* in-plane Si diffusion at the Al(111)/TiN(111) coincidence interface (Ti-terminated TiN), matched at 13:12 surface cells, rotated by 16.1°, TiN strained by -1.7% and -1.7%: r²SCAN (remark: this method missed its lab check; an idealized interface; may depend on the cell's width) migration barrier of the Si interstitial or interstitialcy (along [-101]) 0.73 eV, migration barrier of the Si interstitial or interstitialcy (along [1-21]) 0.73 eV
* Si transport along the symmetric Σ13 (510)[001] tilt grain boundary in bcc Mo: PBEsol (remark: the same calculation in r2SCAN missed its lab check; may depend on the cell's width) migration barrier of the Si interstitial or interstitialcy (along [1-50]) 4.25 eV